With r²SCAN, we obtain for La2Rh3Si5 [Ibam] a mean Bader charge (La) of 1.53 e, a mean Bader charge (Rh) of -1.11 e and a mean Bader charge (Si) of 0.05 e.
Calculations on Cs2Na2IrO4 [C2/m] with r²SCAN yield a mean Bader charge (Cs) of 0.81 e, a mean Bader charge (Na) of 0.87 e, a mean Bader charge (Ir) of 1.37 e and a mean Bader charge (O) of -1.18 e.